1. Ti3Mo2 (R-3m): HSE12s computed band gap 0.0 eV
2. Ga4NP2Sb (Fmm2): DFT (r2SCAN) computed band gap 1.2 eV